compound	system	functional	remark	Fermi contact hyperfine coupling a_iso of ¹⁷O [MHz]	anisotropic part b of the ¹⁷O hyperfine interaction (A∥ = a_iso + 2b) [MHz]
monoclinic hafnium oxide	hafnium-site lutetium adjacent to hafnium-site tungsten, charge -1, spin 1, about C1 symmetry, nucleus: O with 2 Hf at 2.04 to 2.10 Å and 1 W at 2.07 Å, 2.07 Å from the atom with the most spin	r²SCAN on HSE06 geometries	in a test radical the isotropic part was over 25% off the all-electron value	-2.22	-2.71